{"compound": "S7 Se1 W4", "space_group": "R3m", "system": "-1% (0001) biaxial strain", "method": "HSE06@PBE", "theoretical Eg^dir [eV]": 1.996}
{"compound": "SiGe", "space_group": "P3m1", "system": "+3% biaxial strain in the (11-20) plane", "method": "HSE06", "theoretical Eg^dir [eV]": 1.225}
{"compound": "Cl6 K1 Nb1", "space_group": "F-43m", "method": "HSE06", "theoretical Eg^dir [eV]": 3.050}
{"compound": "O4 Si1 Sn1", "space_group": "Cc", "system": "under uniaxial strain of -1.5% in the [100] direction", "method": "HSE06@PBE", "theoretical Eg^dir [eV]": 4.623}